Simulation summary

Crystal & System & Theory & Remark & Segregation energy from the same defect in bulk NiAl (negative if bound) [eV] \\
\hline
diffusion of the interstitial O along the Σ5 (210)[001] symmetric tilt grain boundary in CsCl-type NiAl & - & RPBE & not checked against measurements & -2.01 \\
diffusion of the Ni self-interstitial along the metastable form of the coincidence interface of NiAl(110) with N-terminated wurtzite AlN(000-1) & matched at 8:11 surface cells, rotated by 12.4°, AlN strained by 3.7% and -2.7% & RPBE & the same calculation in r2SCAN missed its lab check; an idealized interface; the defect's lowest form includes an antisite, and might come apart; the clean interface may be only metastable & -3.29 \\